Calculated properties

When a Σ17(410) copper grain boundary with sulfur replacing the host atom at the compact site is calculated with LDA (SIESTA, on a learned potential's structure, single-ζ), the specific resistance is 0.637 fΩ m².